{"compound": "orthorhombic cadmium stannate (Cd2SnO4)", "space_group": "Pbam", "system": "neutral Vac_O (4-fold site), 28-atom supercell, referenced to the pure elements", "method": "GGA-PBEsol", "E_f [eV]": 3.8}
{"compound": "orthorhombic Y4SeSTe4", "space_group": "Imm2", "system": "neutral Vac_Y (next to 1 S and 2 Se), 30-atom supercell, referenced to the pure elements", "method": "SevenNet-0 (machine-learned potential)", "E_f [eV]": 3.9}
{"compound": "monoclinic Mn5O8", "space_group": "C2/m", "system": "neutral H_i, 26-atom simulation cell, Mn-rich chemical potentials", "method": "r²SCAN", "remark": "doubtful: it includes the strain energy of another functional's geometry", "E_f [eV]": -0.3}
{"compound": "TaNbRu6", "space_group": "P4/mmm", "system": "neutral Ta vacancy, 32-atom cell, from the pure elements", "method": "MACE-MPA-0 (machine-learned potential)", "E_f [eV]": 4.3}
{"compound": "tetragonal SrAu2Se4", "space_group": "I4_1/a", "system": "neutral H_i, 28-atom supercell, referenced to the pure elements", "method": "PET-OMat-S (machine-learned potential)", "E_f [eV]": 0.4}
{"compound": "tetragonal FeCoNi", "space_group": "I4mm", "system": "neutral Vac_Co, 27-atom supercell, referenced to the pure elements", "method": "r²SCAN", "remark": "doubtful: it includes the strain energy of another functional's geometry", "E_f [eV]": 1.5}
{"compound": "monoclinic Sn3Ge6Si", "space_group": "Cm", "system": "neutral Vac_Sn (site 2 of 3), 30-atom supercell, referenced to the pure elements", "method": "vdW-DF-cx", "remark": "doubtful: it includes the strain energy of another functional's geometry", "E_f [eV]": 1.8}
{"compound": "trigonal In2ScAlO4", "space_group": "P-3m1", "system": "neutral In_Sc, 32-atom supercell, referenced to the pure elements", "method": "PW91", "remark": "doubtful: it includes the strain energy of another functional's geometry", "E_f [eV]": 5.5}
{"compound": "rhombohedral Sc3Al2GaN6", "space_group": "R3", "system": "neutral Vac_N (site 2 of 4), 24-atom supercell, referenced to the pure elements", "method": "r²SCAN", "E_f [eV]": 4.6}
{"compound": "shandite-type Rh3Pb2Se2", "system": "neutral Rh_Pb (6-fold site), 28-atom supercell, referenced to the pure elements", "method": "MACE-MPA-0 (machine-learned potential)", "E_f [eV]": 1.8}
{"compound": "orthorhombic indium antimonide (InSb)", "space_group": "Cmcm", "system": "neutral Vac_Sb (next to 6 In), 24-atom simulation cell, Sb-rich chemical potentials", "method": "GGA-PBE", "E_f [eV]": 0.7}
{"compound": "trigonal MgZnSe2", "space_group": "P3m1", "system": "neutral Vac_Zn, 36-atom supercell, referenced to the pure elements", "method": "r²SCAN", "remark": "doubtful: it includes the strain energy of another functional's geometry", "E_f [eV]": 4.0}
{"compound": "tetragonal HfCoNiSi2", "space_group": "I-4m2", "system": "neutral Si_Ni, 25-atom supercell, referenced to the pure elements", "method": "MACE-MPA-0 (machine-learned potential)", "E_f [eV]": 1.6}
{"compound": "trigonal Ga3AlAs4", "space_group": "P3m1", "system": "neutral Vac_Ga (site 1 of 3), 32-atom supercell, referenced to the pure elements", "method": "r²SCAN", "remark": "doubtful: it includes the strain energy of another functional's geometry", "E_f [eV]": 3.9}
{"compound": "tetragonal YInV2O8", "space_group": "I-4", "system": "neutral Va_V (site 2 of 2), 24-atom supercell, referenced to the pure elements", "method": "GGA-PBEsol", "E_f [eV]": 15.7}
{"compound": "tetragonal TiTaAl6", "space_group": "P4/mmm", "system": "neutral Vac_Ta, 32-atom supercell, referenced to the pure elements", "method": "r²SCAN", "E_f [eV]": 1.9}
{"compound": "MoSeTe", "system": "neutral Te_Se (site 1 of 2) in a sheet, 36-atom supercell, referenced to the pure elements", "method": "PET-OMAD-S (machine-learned potential)", "E_f [eV]": 0.5}
{"compound": "tetragonal Nb5Te4", "space_group": "I4/m", "system": "neutral C_i, 27-atom simulation cell, Te-rich chemical potentials", "method": "LDA", "remark": "doubtful: it includes the strain energy of another functional's geometry", "E_f [eV]": 1.7}
{"compound": "InGaP2", "space_group": "P3m1", "system": "neutral P vacancy (site 1 of 6), 36-atom cell, from the pure elements", "method": "PBE+D4", "remark": "doubtful: it includes the strain energy of another functional's geometry", "E_f [eV]": 2.4}
{"compound": "cubic indium nitride (InN)", "space_group": "F-43m", "system": "neutral Cu_i, 32-atom simulation cell, N-rich chemical potentials", "method": "GGA-PBEsol", "remark": "doubtful", "E_f [eV]": 2.4}
{"compound": "orthorhombic ruthenium diboride", "system": "neutral Vac_Ru, 24-atom simulation cell, Ru-rich chemical potentials", "method": "PET-MAD-S 1.6 (machine-learned potential)", "E_f [eV]": 4.7}
{"compound": "trigonal HgZnS2", "space_group": "P3m1", "system": "neutral Hg_Zn, 36-atom supercell, referenced to the pure elements", "method": "r²SCAN", "E_f [eV]": 1.5}
{"compound": "GeSb2Te4", "space_group": "R-3m", "system": "neutral Sb vacancy, 28-atom cell, from the pure elements", "method": "r²SCAN", "E_f [eV]": 0.4}
{"compound": "Ta3NbO10", "space_group": "Pm", "system": "neutral O vacancy (site 2 of 10), 28-atom cell, from the pure elements", "method": "GGA-PBEsol", "remark": "doubtful: it includes the strain energy of another functional's geometry", "E_f [eV]": 5.6}
{"compound": "Si5C", "space_group": "C2/m", "system": "neutral Si vacancy (site 3 of 5), 24-atom cell, C-rich", "method": "RPBE", "E_f [eV]": 2.8}
{"compound": "Cr2VO4", "space_group": "Fd-3m", "system": "neutral V vacancy, 28-atom cell, from the pure elements", "method": "r²SCAN", "remark": "doubtful: it includes the strain energy of another functional's geometry", "E_f [eV]": 0.3}
{"compound": "hexagonal NbWTe4", "space_group": "P-6m2", "system": "neutral Vac_Te (next to 3 Nb), 24-atom supercell, referenced to the pure elements", "method": "GGA-PBEsol", "remark": "doubtful: it includes the strain energy of another functional's geometry", "E_f [eV]": 2.0}
{"compound": "tetragonal SrAg2Si2", "space_group": "I4/mmm", "system": "neutral Vac_Si, 25-atom supercell, referenced to the pure elements", "method": "MACE-MPA-0 (machine-learned potential)", "E_f [eV]": 1.2}
{"compound": "delta-tungsten mononitride", "space_group": "P-6m2", "system": "neutral C_i, 36-atom simulation cell, W-rich chemical potentials", "method": "GGA-PBE", "E_f [eV]": 2.6}
{"compound": "orthorhombic Hf2ZrSnO8", "space_group": "Fmm2", "system": "neutral Vac_O (3-fold site), 24-atom supercell, referenced to the pure elements", "method": "LDA", "remark": "doubtful: it includes the strain energy of another functional's geometry", "E_f [eV]": 4.0}
{"compound": "cubic gold(I) sulfide (Au2S)", "space_group": "Pn-3m", "system": "neutral Au_S, 24-atom simulation cell, Au-rich chemical potentials", "method": "GGA-PBE", "remark": "doubtful", "E_f [eV]": 4.0}
{"compound": "B20 nickel monosilicide", "space_group": "P2_13", "system": "neutral H_i, 32-atom simulation cell, Si-rich chemical potentials", "method": "GGA-PBEsol", "E_f [eV]": 1.4}